Ir4Rh4Ni (I4/mmm)
functional: PBEsol
remark: without LO-TO splitting
top zone-centre optical mode: 227 cm^-1

VW2Si6 (I4/mmm)
functional: PBEsol
remark: without LO-TO splitting
top zone-centre optical mode: 437 cm^-1

Ir4Zn5 (I4/mmm)
functional: PET-OMat-S (machine-learned potential)
remark: without LO-TO splitting
top zone-centre optical mode: 207 cm^-1

cubic TiTaNbIr intermetallic (F-43m, no. 216)
functional: PBEsol
remark: without LO-TO splitting
top zone-centre optical mode: 260 cm^-1

Ag3Cu2 (P4/nmm)
functional: PBEsol
remark: without LO-TO splitting
top zone-centre optical mode: 236 cm^-1

rhombohedral As4CdIn4Se (R3m, no. 160)
functional: PBEsol
remark: without LO-TO splitting
top zone-centre optical mode: 219 cm^-1

tetragonal VPt4 intermetallic (I4/m, no. 87)
functional: MEAM (force field)
remark: without LO-TO splitting
top zone-centre optical mode: 248 cm^-1

monoclinic vanadium hafnium niobium carbide VHf2NbC4 (C2/m, no. 12)
functional: PBEsol
remark: without LO-TO splitting
top zone-centre optical mode: 721 cm^-1